DFT results

| Compound | Theory | Energy from the start [eV] |
|---|---|---|
| Si: silicon with 1 As, 1 F and 2 H added, and 2 Si removed, structure 2be13a | DFT (r2SCAN) | -1.83 |